Simulation summary

wurtzite-structure AlN alloyed with Y at 8.33% cation-site occupancy, Y atoms filling entire columns along c, fully relaxed Al$_{44}$Y$_{4}$N$_{48}$ supercell / r²SCAN (remark: not checked against measurements) / lattice constant a: 3.165 Å / lattice constant c: 5.035 Å
the aqueous conversion of [Ge(H2PO4)2(OH)2(H2O)] (trigonal bipyramidal, singlet, ligand bound by 2 phosphoryl O, protonated at phosphoryl O ×4) to [Ge(H2PO4)(H3PO4)(OH)3] (trigonal bipyramidal, singlet, ligand bound by 2 phosphoryl O, protonated at phosphoryl O ×5), balanced by liquid water; ligand, in any protonation state: phosphate / ωB97M-V/SMD//B3LYP-D4 with no outer waters (remark: not checked against measurements) / standard Gibbs energy change at 25 °C: -0.5 kJ/mol
WO$_{3}$ [#14], B incorporated on the O sublattice, 4e site, 2-fold W coordination, ⟨d⟩ = 1.91 Å / r²SCAN / Bader charge of the B atom (defect charge +5): 2.43 e
phosphorus-doped oxide (PSG) with 1 P per 8 Si (Si$_{32}$P$_{4}$O$_{74}$ cell), reaction P=O + NH3 → P(NH2)-OH of one molecule with one P=O bond, at one 1.45 Å bond picked as typical, with the attacked P bonded to 4 O, and the double bond's O to 1 P / PBE0-D3(BJ) on r2SCAN+rVV10 geometries (remark: not checked against measurements; the glass is a bond-switching model) / energy of the molecule beside the bond before it reacts (relative to the free gas and the empty glass): -0.41 eV
amorphous In-Ga-Zn-O (In:Ga:Zn = 2:1:1), O atom (bonded to 3 In and 1 Ga at 1.92 to 2.28 Å), quenched structure 2, no defects / r²SCAN (remark: such values missed their lab check; a learned potential made the glass) / quadrupole coupling C_Q of ¹⁷O: -1.65 MHz / field-gradient asymmetry η: 0.52
4H-SiC, complex formed by P incorporated on the Si sublattice and interstitial H, 4H polytype, charge +1, spin 1/2, on the hexagonal site of Si, about C3v symmetry, nucleus: Si with 4 C at 1.86 to 1.93 Å, 2.65 Å from the atom with the most spin, mean of 3 alike / DD-PBE0 on HSE06 geometries (remark: this charge is never the stable one) / net spin on the atom (in its Voronoi cell): 0.034 electrons
Ga in place of one Al atom 2.4 Å below the Al(111) surface / rev-vdW-DF2 (remark: this method missed its lab check on pure metals) / substitution energy (Ga taken from gaseous GaH3 minus 3/2 H2, Al returned to solid Al): -1.42 eV / segregation energy (from the like site 4.7 Å deep, negative if this site is favored): -0.03 eV
substitutional aluminum at the Zr site in the 180° polarization domain wall lying on (010) in Pca2_1 ZrO$_{2}$, tetragonal order parameter of equal sign on both sides, polar layers in registry, charge q = -1, defect at (0, 0, 0) referred to the nonpolar parent cell, 54 Å² of wall per defect / PBEsol on r2SCAN+rVV10 geometries (remark: not checked against measurements; uncorrected for its images' field, which can attract the wall) / size of its energy difference between the two domains: 0.000 eV
Al,Ga-codoped polar orthorhombic (Pca2_1) ZrO$_{2}$ with Al on 3.12% and Ga on 3.12% of the cation sites and compensating vacancies on 1.56% of the O sites, all stresses relaxed to zero, one SQS model Zr$_{30}$AlGaO$_{63}$, homogeneous (not domain-wall) switching with polar and spacer layers swapped / r²SCAN (remark: not checked against measurements) / switching barrier: 25.1 meV per formula unit / energy of the reversed state relative to the start, with the dopants left in place: 22.7 meV per formula unit / spontaneous polarization (half the charge switched along c): 38.1 μC/cm²
methylated amorphous SiO$_{2}$ with 2.8 × 10¹⁴ Si-CH$_{3}$/cm² and 1.4 × 10¹⁴ OH/cm² (SiOCH model), reaction Mo(MeCp)(CO)2(NO) → Mo(MeCp)(CO)(NO)* + CO (Mo(MeCp)(CO)2(NO) = dicarbonyl(methylcyclopentadienyl)(nitrosyl)molybdenum), in-plane cell area 1.45 nm², pressure of the gas 10 Pa / transition-state theory on rev-vdW-DF2//r2SCAN+rVV10 (remark: this method missed its lab check on sticking probabilities; from a constrained structure, not a true saddle; one patch of a glass that a learned potential made; the slab may have a lower form; with estimated vibrations) / log10 of the net rate per site in s⁻¹, ignoring competing reactions (150 °C): -14.7 / log10 of the net rate per site in s⁻¹, ignoring competing reactions (250 °C): -12.2 / log10 of the net rate per site in s⁻¹, ignoring competing reactions (350 °C): -10.6 / log10 of the net rate per site in s⁻¹, ignoring competing reactions (450 °C): -9.3
monoclinic HfO2(010) between TiN(001) electrodes with 7.5 more O per nm², N atom (bonded to 4 Ti at 1.91 to 2.18 Å; 0.3 Å into the electrode from the electrode's outer plane) in a stack / LAK ΔSCF on r2SCAN geometries (remark: atoms' shifts narrowly missed their lab check; one small model of the interface) / core-level N 1s binding energy (from the Fermi level, calibrated to one measured line): 395.81 eV / core-level N 1s binding-energy shift (relative to the mean line inside the electrode): -1.19 eV
freestanding (010)-oriented Hf$_{0.5}$Zr$_{0.5}$O$_{2}$ thin film 8 cation layers thick, cut from the ferroelectric orthorhombic Pca2_1 phase, polar axis c, Hf and Zr in alternate planes, in-plane lattice relaxed, with areas as cut, bare / r2SCAN+rVV10 (remark: not checked against measurements) / spacing between cation layers 1 and 2 (counted from the surface, mean of both faces): 2.263 Å / spacing between cation layers 2 and 3 (counted from the surface, mean of both faces): 2.701 Å / spacing between cation layers 3 and 4 (counted from the surface, mean of both faces): 2.333 Å / spacing between cation layers 4 and 5 (counted from the surface, mean of both faces): 2.696 Å
O at a subsurface interstitial site of the Co/Si-terminated CoSi(100) surface, areal oxygen concentration 1.3 nm⁻², lowest-energy configuration with the atom in the first 2.15 Å below the surface / RPBE on rescaled rev-vdW-DF2 geometries (remark: the same calculation in rev-vdW-DF2 missed its lab check on pure metals; the clean slab may be magnetic) / absorption energy (O taken from gaseous H2O minus H2, negative if exothermic): 2.81 eV
CH$_{3}$CH$_{2}$C(O)CHCHCHCH* + O* → CH$_{3}$CH$_{2}$C(O)CHCHCHC* + OH* step on the (0001) surface of Ru / r2SCAN+rVV10//rev-vdW-DF2 (remark: not checked against measurements) / reaction energy (each species adsorbed separately): 0.43 eV
polar orthorhombic (Pca21) HfO2 with Y on 6.25% of the cation sites and compensating vacancies on 1.56% of the O sites, (111) film at 0% biaxial strain, one quasi-random Hf30Y2O63 cell / GGA-PBEsol (remark: not checked against measurements) / computed band gap (counting any defect levels): 3.43 eV
amorphous In-Ga-Zn-O (In:Ga:Zn = 3:2:1), O atom (bonded to 2 In, 1 Ga and 1 Zn; 3.89 Å from the defect) at an O vacancy holding one H (charge +1; as H on metal; the missing O was bonded to 3 In and 1 Ga; nearest metals In at 1.9 Å, In at 2.2 Å, In at 2.6 Å, Ga at 2.7 Å and In at 3.8 Å) / LAK on r2SCAN geometries (remark: such values missed their lab check; a learned potential made the glass) / quadrupole coupling C_Q of ¹⁷O: -2.60 MHz
diamond cubic Si [#227], complex formed by a substitutional Au dopant and interstitial F, charge +1, spin 1/2, about Cs symmetry, nucleus: Au with 6 Si at 2.44 to 2.91 Å and 1 F at 2.57 Å, part of the defect, 2.46 Å from the atom with the most spin / r2SCAN on HSE06 geometries (remark: transition-metal guests' couplings missed their lab check) / isotropic ¹⁹⁷Au hyperfine coupling a: -81.2 MHz / axial ¹⁹⁷Au hyperfine coupling b (A∥ = a + 2b): 13.5 MHz
HF attack on a Si(GeH$_{3}$)F$_{2}$-GeH$_{3}$ cluster representing SiGe with Si–Ge bond rupture in aqueous medium, 3 additional explicit waters, etchant concentration 1 mol/L, associative mechanism, alternative to the lowest-energy path located / r2SCAN-D4/SMD//B3LYP-D4 (remark: this method missed its lab check; ωB97M-V's barriers for Ge and SiGe are far above those from measured etch rates) / Gibbs energy barrier at 25 °C (largest rise from the reactants or any minimum reached first): 60.6 kJ/mol
a-InGaZnO$_{4}$ (low density, 4.75 g/cc), O atom (bonded to 2 In and 1 Ga; 2.99 Å from the defect) at an O vacancy (charge 0; the missing O was bonded to 2 In and 1 Zn; nearest metals Zn at 1.6 Å, In at 1.9 Å, In at 2.5 Å, Ga at 3.0 Å and Ga at 3.5 Å) / r²SCAN (remark: such values missed their lab check; a learned potential made the glass) / quadrupole coupling C_Q of ¹⁷O: 4.56 MHz / field-gradient asymmetry η: 0.11
SiO$_{2}$-covered Si(001), added N atom (bonded to 2 H at 1.01 Å and 1 Si at 1.71 Å; 2.7 Å into the amorphous SiO2 from the interface) at a Si dangling bond (backed by three O) with added NH2 (charge 0; 2.7 Å into the amorphous SiO2 from the interface) in a stack / HSE (remark: one small model of the interface) / intrinsic-atomic-orbital (IAO) charge of N (ground state): -0.97 e
B1-phase AlN with Zn occupying 4.17% and Ta occupying 2.08% of cation sites, σ = 0, single SQS configuration, Al$_{45}$Zn$_{2}$TaN$_{48}$ / r²SCAN (remark: the same calculation in r2SCAN+rVV10 missed its lab check) / energy relative to the wurtzite phase: 352.1 meV per formula unit
gas-phase reaction SnH3 → SnH2 + H / CCSD(T)//PBE0-D3(BJ) / bond dissociation enthalpy at 298 K: 199.2 kJ/mol
an O vacancy in amorphous In-Ga-Zn oxide (In:Ga:Zn = 4:1:1), 174-atom sample no. 2, Fermi level at the conduction band minimum, against ½O2 / DD-PBE0 (remark: a learned potential made the glass; not checked against measurements) / formation energy at the most stable site (charge 0): 2.39 eV
polar orthorhombic Hf$_{0.5}$Zr$_{0.5}$O$_{2}$ (S.G. 29, Pca21), 3.12% O site vacancies, uncompensated, (111) film with ε$_{xx}$ = ε$_{yy}$ = +2% in the film plane, one quasirandom Hf$_{16}$Zr$_{16}$O$_{62}$ supercell, monodomain, index 1 for the long axis, index 3 for the polarization direction relative to fluorite / r2SCAN+rVV10 (remark: not checked against measurements) / piezoelectric constant d33,f of a clamped film (along its normal): -1.68 pm/V
bare TiN(100), C atom (in C2F3O2; bonded to 3 F and C) of reacted CF3COOH (split into C2F3O2 (on Ti) and H (on N)), coverage 0.86 per nm² / r2SCAN on r2SCAN+rVV10 geometries (remark: other products may be lower; a charge-transfer final state, so the main line may lie higher) / Bader charge of C (with the core hole, counting its charge): 0.81 e / adsorbate's gain of Bader electrons with the core hole (which overstates the charge transfer): 0.83
single B atom on freestanding pristine 1L h-BN, at the transition state for permeation / r2SCAN+rVV10 (remark: bonds of the sheet break open; changing places with one of the sheet's atoms may be far easier) / harmonic wavenumber of the guest with the sheet held still (highest mode): 1343 cm-1 / harmonic wavenumber of the guest with the sheet held still (2nd highest mode): 491 cm-1 / harmonic wavenumber of the guest with the sheet held still (3rd highest mode): 264 cm-1
LuGe2 [Cmcm] / LAK (remark: not checked against measurements) / ballistic conductance per area (across the (111) plane): 0.630 ×10¹⁵ S/m² / ballistic conductance per area (mean over all planes): 0.577 ×10¹⁵ S/m²
hafnium ad-atom on a single freestanding sheet of 2H-phase MoS$_{2}$ / r2SCAN+rVV10 (remark: the same atoms are lower as another defect; not checked against measurements) / binding energy of the free neutral atom to the sheet (positive if bound): 3.06 eV
TiO$_{2}$ in the rutile structure with Ti partially replaced by Sc and P (1 and 1, respectively, in 8 formula units), lowest-energy ordering found, stress-free Cm structure, ideal rutile setting with a ≤ b, clamped single-domain response at 0 K / r2SCAN+rVV10 with PBEsol's Born charges and ε∞ (remark: this method missed its lab check; the cell is polar, so this may be a frozen ferroelectric's response; undoped rutile TiO2 comes out much too soft) / mean static permittivity: 94.8 / static permittivity along a: 106 / static permittivity along b: 106 / static permittivity along c: 73.2
an extra C atom in amorphous TaN, mean over cells, without zero-point energy / r²SCAN (remark: not checked against measurements; a most stable site has a host atom moved to another place, and a lower one may have been missed; a learned potential made the glass) / solution energy at the most stable site (per atom, from diamond): -0.51 eV
freestanding (010)-oriented HfO$_{2}$ thin film 6 cation layers thick, cut from the ferroelectric orthorhombic Pca2_1 phase, polar axis along c, 2 NH$_{3}$ adsorbed on each surface per 26 Å² cell / one-shot HSE06 on r2SCAN+rVV10 orbitals and geometries (remark: not checked against measurements; sensitive to the arrangement of H) / change in ionisation energy from the bare film (from the bulk band edge, mean of both faces): -2.56 eV
Si–N bond cleavage by F⁻ in the silicon nitride cluster model Si(NH$_{2}$)F$_{2}$-NHSiH$_{3}$ in aqueous solution, 1 M etchant, 3 more waters treated explicitly, associative channel / ωB97M-V/SMD//B3LYP-D4 (remark: this method missed its lab check; in ωB97M-V/SMD it lies below a neighboring minimum, so is no barrier from that side) / Gibbs energy of the fifth transition state relative to the separated reactants (H transfer, 25 °C): 5.0 kJ/mol